magnesium-doped HfO2 in the polar Pca2_1 phase, Mg on 6.25% of cation sites with compensating V_O on 3.12% of O sites, one Hf30Mg2O62 quasi-random supercell as a single-domain (001) film, equibiaxial strain of -2%, Voigt axes set with 1 on the long axis and 3 on the polarization vector counted from the fluorite structure by r²SCAN+rVV10 (remark: not checked against measurements) => elastic tensor component C44 75 GPa, elastic tensor component C55 88 GPa, elastic tensor component C66 122 GPa
gaseous CoCp(CO)(N2), name: carbonyl(cyclopentadienyl)(dinitrogen)cobalt by ωB97M-V//ωB97X-D3(BJ) (remark: spin-contaminated) => Co(3d) character of the attached electron's orbital after anion fragmentation 66 %, Co(4s) character of the attached electron's orbital after anion fragmentation 22 %, C(2p) character of the attached electron's orbital after anion fragmentation 6 %, RMS radius of the excess-electron orbital in the fragmented anion 1.4 Å
(101) surface of α-cristobalite SiO2 with 4.9 Q³ silanols per nm², reaction O-GaEt2* + H2O2 → O-GaEt(OEt)* + H2O (oxidant's insertion; following O-H* + GaEt3 → O-GaEt2* + C2H6; the grafted Ga is bonded to one O and one OH of the surface), 1.63 nm² supercell by r²SCAN+rVV10 => outward dipole moment change Δμ per cell after the reaction step, relative to the surface before it, excluding any gas-phase product 0.13 e Å
Ge monolayer on Si(001)-(2×1), bare except at the reaction site, reaction AsH2* → AsH* + H* (decomposition of an adsorbed fragment; the group's H moves to a surface Ge atom that is two bonds from its site, and its As atom bonds to a surface Ge atom that is two bonds from its site) at the two atoms of one dimer (Ge-AsH2 and Ge-H), 2.36 nm² surface cell by r²SCAN+rVV10 (remark: not checked against measurements; a bare dimer is flat rather than buckled in some state; a state with two lone dangling bonds may have a lower, spin-polarized form) => ΔE_rxn -0.01 eV
amorphous indium-gallium oxide (1:2 In:Ga), In atom (bonded to 5 O at 2.04 to 2.25 Å), defect-free, melt-quenched sample 6 by r²SCAN with semicore states (remark: such values missed their lab check, which had only other elements; a learned potential made the glass) => C_Q (e²qQ/h) of ¹¹⁵In -250 MHz
monoclinic HfO2 (P21/c), pair made of an In dopant on a Hf site and the H interstitial, spin magnetic moments of 1 and 0 μB in charge states -1 and -2, respectively, metastable in charge state -1 by hybrid DFT (HSE06) (remark: one charge is never the lowest (negative U); the pair isn't bound at some charges; from an extrapolated curve; such barriers missed their lab check, and real ones can be far lower) => classical barrier for electron capture at charge state -1 (configuration-coordinate diagram) 0.04 eV
tetragonal (P42/nmc) phase of Hf0.5Zr0.5O2 with cation-site Sc on 3.12% of cation sites and anion-site F on 1.56% of anion sites, fully relaxed Zr16Hf15ScO63F supercell, one special quasi-random structure by r²SCAN+rVV10 => mean Born effective charge on Sc atoms 3.99 e, mean Born effective charge on Hf atoms 5.31 e, mean Born effective charge on Zr atoms 5.39 e, mean Born effective charge on O atoms -2.67 e, mean Born effective charge on F atoms -1.62 e
4H-SiC (P63mc), interstitial Ag, 4H polytype, charge 0, spin 1/2, about Cs symmetry, nucleus: C with 3 Si at 1.77 to 1.85 Å and 1 Ag at 2.00 Å, 3.34 Å from the atom with the most spin by PBEsol on HSE06 geometries (remark: this charge is never the stable one) => A_iso(¹³C) 5.33 MHz, ¹³C anisotropic hyperfine parameter b (A∥ = a + 2b) 6.79 MHz, site spin magnetisation (Voronoi-cell integration) 0.066 electrons